Computed values

Task: estimate the r²SCAN result for RuCo<sub>3</sub> (I4/mmm).
Answer: width of the photon-energy range with hyperbolic dispersion 0.00 eV and average interband contribution to Im(ε) in the 800–2500 nm range 43

Task: estimate the r²SCAN result for InRuLa (C2/m).
Answer: width of the photon-energy range with hyperbolic dispersion 0.00 eV and average interband contribution to Im(ε) in the 800–2500 nm range 42